Crystal & System & Theory & Remark & Result \\
\hline
clean NiAl(110) slab & S atom (bonded to 2 Ni and 2 Al of the surface) of adsorbed atomic S, coverage 1.08 per nm² & r²SCAN ΔSCF on r²SCAN+rVV10 geometries & not checked against measurements & core-level S 2p3/2 binding-energy shift (relative to S bonded to 2 H in gaseous H2S, after adding the adsorbate-free surface's work function) -3.94 eV; initial-state part of the S 2p3/2 shift (relative to S bonded to 2 H in gaseous H2S, after adding the adsorbate-free surface's work function) 0.50 eV; final-state (screening) part of the S 2p3/2 shift (relative to S bonded to 2 H in gaseous H2S, after adding the adsorbate-free surface's work function) -4.44 eV \\
adsorbate-free Mo(110) & S atom (bonded to H and C, and to 2 Mo of the surface) of intact adsorbed BuSH, coverage 0.89 per nm² & r²SCAN ΔSCF on r²SCAN+rVV10 geometries & not checked against measurements; at best metastable, as a reacted form is lower & core-level S 2p3/2 binding-energy shift (relative to S bonded to H and C in gaseous BuSH, after adding the adsorbate-free surface's work function) -0.41 eV; initial-state part of the S 2p3/2 shift (relative to S bonded to H and C in gaseous BuSH, after adding the adsorbate-free surface's work function) 2.82 eV; final-state (screening) part of the S 2p3/2 shift (relative to S bonded to H and C in gaseous BuSH, after adding the adsorbate-free surface's work function) -3.23 eV \\
clean RuAl(110) slab & S atom (in F3S; bonded to 3 F, and to Ru of the surface) of reacted SF6 (split into F3S (on Ru), 2 × F (on Al and Ru) and F (on Al)), coverage 1.00 per nm² & r²SCAN ΔSCF on r²SCAN+rVV10 geometries & not checked against measurements; other products may be lower & core-level S 2p3/2 binding-energy shift (relative to S bonded to 6 F in gaseous SF6, after adding the adsorbate-free surface's work function) -8.28 eV; initial-state part of the S 2p3/2 shift (relative to S bonded to 6 F in gaseous SF6, after adding the adsorbate-free surface's work function) -4.04 eV; final-state (screening) part of the S 2p3/2 shift (relative to S bonded to 6 F in gaseous SF6, after adding the adsorbate-free surface's work function) -4.24 eV \\
bare amorphous InGaZnO4 & S atom (bonded to 2 H, and to Ga of the surface; donating an H bond to O) of intact adsorbed H2S, coverage 0.86 per nm² & HSE06 ΔSCF on r²SCAN+rVV10 geometries & not checked against measurements; one small patch, and a learned potential made the glass; at best metastable, as a reacted form is lower & core-level S 2p3/2 binding-energy shift (relative to S bonded to 2 H in gaseous H2S) -0.51 eV \\